Calculated properties

Calculations on Mo(CO)6 adsorbed on bare Ti-terminated TiN(111) (molecular adsorption, coverage 1.08 nm⁻²) with r²SCAN+rVV10 (remark: the slab's magnetism is unchecked; the slab's magnetism is probably much exaggerated) yield a net charge of the adsorbed species by Bader partitioning of -6.19 e and a change in surface work function due to the adsorbate of 0.50 eV.
Calculations on a surface O atom (bonded to 4 La; 1.0 Å below the adsorbate-free surface's top heavy atom) beside reacted SiH2Cl2 (split into ClH2Si (on La and O) and Cl (on La)) on bare (0001)-oriented slab of hexagonal La2O3 (adsorbed at an areal density of 0.83/nm²) with r²SCAN+rVV10 (remark: other products may be lower) yield a length of the shortest oxygen–lanthanum bond of 2.32 Å and a longest O–La bond of 2.52 Å.
Calculations on cyclo[C(CH)CHCHCHCH]* + * → cyclo[C(C)CHCHCHCH]* + H* over Rh(100) with r²SCAN+rVV10//rev-vdW-DF2 (remark: not checked against measurements) yield a ΔE_rxn (species adsorbed separately) of -0.17 eV.
With HSE06 on r²SCAN geometries, we obtain for an O atom (bonded to 1 Ga and 2 Zn; 2.95 Å from the defect) at an O vacancy holding one H (charge -1; as H on metal; the missing O was bonded to 1 In, 1 Ga and 1 Zn; nearest metals In at 1.6 Å, Zn at 1.9 Å, Ga at 2.1 Å, Ga at 3.1 Å and Ga at 3.3 Å) in amorphous In-Ga-Zn oxide (In:Ga:Zn = 1:2:1) (remark: such values missed their lab check; a learned potential made the glass; it may ionize in a larger cell; metals trap two of the electrons, and in HSE06 such forms are almost never as stable as charge +1; includes a lasting rearrangement of the glass) a ¹⁷O C_Q of 5.95 MHz.
With optB88-vdW//rev-vdW-DF2, we obtain for atomic O adsorbed on Ir(211) precovered with 9.1 O per nm² (1.09 nm² cell) (remark: the same calculation in rev-vdW-DF2 missed its lab check on clean surfaces; the layer rearranges into a higher form than its reference, and a lower one may exist; the layer has a lower arrangement that the search missed; the search may have missed a lower arrangement of the layer) a formation energy relative to H2O(g) and H2(g) of 1.20 eV and a change in adsorbate binding energy from the clean surface (positive = weakened, negative = strengthened) of 1.45 eV.
With HISS, we obtain for the aluminum–vacancy complex (Al(Ga)–Va(Zn)) in InGaZnO4 (indium gallium zinc oxide) [#10] (cation-ordered structure, total magnetic moment 1 μB for q = +1 and 0 μB for q = 0) (remark: one charge is never the lowest (negative U); from an extrapolated curve; such barriers missed their lab check, and real ones can be far lower) an Eb,p (classical, CC diagram, q = 0 before capture) of 0.02 eV.
With HSE06, we obtain for an O interstitial near the HfO2/GaN(0001) interface (0.5 Å into the GaN from interface 1, the Ga face, (0001), of GaN against HfO2, bonded to 4 Ga at charge +1, bonded to 1 Ga + 1 Hf + 1 N at charge 0) (remark: one site in one model; the defect moves or rebonds away from this site; its depth differs with its charge; this method missed its lab check) an A_iso(14N) of the atom with the highest spin population, q = +1 of 33.0 MHz.
With rev-vdW-DF2, we obtain for MoCl4 adsorbed on CO-precovered Mo(110) with 10.7 CO per nm² (in-plane cell area 1.12 nm²) (remark: this method missed its lab check on clean surfaces; it may split as it lands; a ligand has nearly left the adsorbed molecule; an adsorbed state may be short-lived; it binds differently on the clean surface) a change in adsorbate binding energy from the clean surface (positive = weakened, negative = strengthened) of 4.51 eV.
Calculations on the reaction N-SiH2(NEt2)* + NH2 → N-SiH(NH2)(NEt2)* + H (ligand's substitution by a radical; following N-H* + SiH2(NEt2)2 → N-SiH2(NEt2)* + HNEt2; the grafted Si is bonded to one NH of the surface) on β-Si3N4(0001) bearing 6.0 NH2 groups and 6.0 NH groups per nm² (A = 1.50 nm² per surface cell) with transition-state theory on r²SCAN+rVV10 (remark: not checked against measurements; a barrierless path may exist; a higher saddle may lie on the way; a lower path may exist; an electron probably moves on adsorption; the surface has already gained unpaired spins) yield a common logarithm of the rate constant in s⁻¹ for the adsorbed reactant to cross the barrier at 100 °C of 5.6, a common logarithm of the rate constant in s⁻¹ for the adsorbed reactant to cross the barrier at 200 °C of 7.2, a common logarithm of the rate constant in s⁻¹ for the adsorbed reactant to cross the barrier at 300 °C of 8.3 and a common logarithm of the rate constant in s⁻¹ for the adsorbed reactant to cross the barrier at 400 °C of 9.0.
With r²SCAN+rVV10, we obtain for cubic rocksalt (B1) AlN with zinc and tin substituting 25% and 25% of the cations, respectively (cell and ions relaxed to zero stress, single Al24Zn12Sn12N48 SQS cell) a volume/cation of 19.46 Å³.
Calculations on the recoil ejection of W from the surface of initially bare W(110), then modified (added Cl: 7.1 per nm²) (kick along the outward normal to the W atom, which has 10 W-W and 2 W-Cl bonds to the surface and lies 1.93 Å below the highest atom, 0.85 nm² cell at 0 K, one trajectory after a recoil of 13.18 eV) with r²SCAN molecular dynamics yield an angle of departure from the surface normal as the recoiling WCl comes clear of 20 degrees, an in-plane centre-of-mass kinetic energy of the WCl group as it comes free of 0.04 eV, an internal kinetic energy of WCl at the moment of escape of 0.47 eV, a slab kinetic energy at the moment of WCl escape of 1.37 eV and a Δr_max of the slab atoms as the ejected WCl comes clear of 1.84 Å.
Calculations on an isolated Pb atom on a single MoTe2 layer with r²SCAN+rVV10 yield a nearest Te neighbor distance in the transition-state geometry of the most favorable hop of 3.06 Å, a vertical distance above the clean surface's outermost atom at the saddle of the minimum-barrier hop of 2.51 Å, a Bader charge at the transition state for the most favourable hop of 0.34 e and an absolute Hirshfeld spin moment of the adatom at the saddle point of the easiest hop of 1.01 μB.
With HSE06, we obtain for the boron–calcium complex (B(Ga)–Ca(Ga)) in GaN (gallium(III) nitride) (total magnetization (μB): 1 for q = 0, 0 for q = -1) (remark: such values missed their lab check) an emission linewidth at 0 K for electron capture by the 0 charge state of 0.43 eV.
Calculations on the gas-phase protolysis Ru(acac)2(CO)2 + HCOOH → Ru(HCOO)(acac)(CO)2 + Hacac (Hacac: acetylacetone (enol), acac: acetylacetonate) with PW6B95-D3(BJ) on a saddle from the learned potential OrbMol-v2 (remark: not checked against measurements; DFT didn't confirm this saddle) yield an electronic energy of the singlet transition state relative to the separated reactants of 20.9 kJ/mol.
Calculations on a palladium atom occupying a gallium lattice site in GaAs (gallium(III) arsenide) (charge 0, spin 3/2, about Td symmetry, nucleus: As with 3 Ga at 2.45 Å and 1 Pd at 2.46 Å, 2.46 Å from the atom with the most spin, mean of 4 alike) with PBEsol on HSE06 geometries (remark: the ground state is unsure) yield an eQV_zz/h at the ⁷⁵As nucleus of 2.04 MHz and a net unpaired spin inside the atomic Voronoi polyhedron of 0.240 electrons.
Calculations on an excess Mn atom in non-crystalline Si2N2O (charge state +1, averaged over cells) with r²SCAN+rVV10 on r²SCAN geometries (remark: not checked against measurements; a learned potential made the glass; the guest binds to a flaw of the glass in some cells; may be too low, as a lower state was found; a lower path may be missing) yield an Em (10 Å, from lowest-energy site) of 2.06 eV.
With HSE06, we obtain for an iridium atom occupying a tin lattice site in cassiterite (stannic oxide) (lowest-energy configuration for each charge state) (remark: not checked against measurements) a ΔV_rel (q = +2, EF = EV) of -5.0 Å³ and a relaxation volume at charge +2, Fermi level at the bottom of the conduction band of 12.6 Å³.
With DD-r²SCAN + one-dimensional multiphonon theory with HSE06 coupling, we obtain for the gallium–vacancy complex (Ga(Zn)–Va(Zn)) in ZnO (zinc(II) oxide) (total magnetization (μB): 2 for q = +1, 1 for q = 0) (remark: the carrier changes its orbital on the way; from an extrapolated curve; near or past the s-wave limit, so it only shows fast capture; such values missed their lab check badly, and real capture can be far faster) a σp(T = 300 K) for direct multiphonon capture of a hole at a defect of charge 0 of 2.9e-14 cm².
Calculations on a Zn atom (bonded to 3 O and 1 H; to 4 O without the defect; 1.80 Å from the defect) at an O vacancy holding one H (charge -1; as H on metal; the missing O was bonded to 2 In and 1 Ga; nearest metals In at 1.9 Å, Ga at 1.9 Å, In at 2.4 Å, Zn at 2.6 Å and Zn at 3.3 Å) in amorphous InGaZnO_x (In/Ga/Zn molar ratio 2/1/3) with r²SCAN (remark: such values missed their lab check; a learned potential made the glass; it may ionize in a larger cell; metals trap two of the electrons, and in HSE06 such forms are almost never as stable as charge +1) yield a C_Q (e²qQ/h) of ⁶⁷Zn of 25.6 MHz and a η (EFG) of 0.63.
Calculations on Co(CH2CHCH2)(CO)3* dissociation to Co(CH2CHCH)(CO)3* and H* on the Co/Si-terminated CoSi(100) surface with 14.1 preadsorbed Si atoms per nm² (in-plane cell area 1.56 nm²) with harmonic transition-state theory on r²SCAN+rVV10//rev-vdW-DF2 (remark: the same calculation in rev-vdW-DF2 missed its lab check on clean surfaces' barriers; the surface itself rearranges; the slab's lower magnetic state isn't used) yield a 200 °C forward rate constant, log10(k/s⁻¹) of 1.6, a 300 °C forward rate constant, log10(k/s⁻¹) of 3.7, a 400 °C forward rate constant, log10(k/s⁻¹) of 5.2 and a common logarithm of the reaction probability per molecule striking the surface from the gas at 300 °C of -7.5.
Calculations on the chlorine–vacancy complex (Cl(O)–Va(O)) in m-zirconium oxide (charge 0, spin 1/2, on the O site with 3 Zr at a mean 2.09 Å and the O site with 3 Zr at a mean 2.09 Å, about C1 symmetry, nucleus: Zr with 6 O at 2.03 to 2.32 Å and 1 Cl at 2.47 Å, 4.59 Å from the atom with the most spin) with DD-PBE0 on HSE06 geometries (remark: not checked against measurements) yield an e²qQ/h (⁹¹Zr) of -30.9 MHz.
Calculations on the aluminum–vacancy pair (Al(Ag)–Va(Ag)) in Ag (elemental silver) (most stable configuration on the diffusion path) with r²SCAN (remark: a rival form or path lies close; the same calculation in PBEsol missed its lab check) yield a relaxation volume of -8.1 Å³.
Calculations on the sulfur–sulfur complex (S(O)–S(O)) in monoclinic hafnium dioxide (charge 0, on the O site with 3 Hf at 2.04 to 2.14 Å, atom: S with 5 Hf at 2.39 to 3.25 Å, 7 O at 2.72 to 3.02 Å and 1 S at 2.92 Å, part of the defect) with r²SCAN ΔSCF (remark: such values missed their lab check, which had only other elements) yield a S 2p core-level binding energy shift relative to substitutional S on the O site in charge state 0 of 0.08 eV, an initial-state contribution to the S 2p core-level shift relative to substitutional S on the O site in charge state 0 of 0.15 eV and a final-state contribution to the S 2p core-level shift relative to S on the O site in charge state 0 of -0.07 eV.
With r²SCAN+rVV10, we obtain for the band of the twist of SiH2 bonded to two Si (one mode per cell) at the reacting site before the step Cl* + H* → HCl(g) (with one atom from each of two neighbouring top atoms that aren't dimerised (SiH-Cl and SiH-H); each site atom also has an outer H) on H/Si(001)-(2×1) (fully covered apart from the reacting sites) (in-plane cell area of 2.4 nm²) (remark: not checked against measurements) an infrared intensity per cell for polarization perpendicular to the surface of 0.0 km/mol.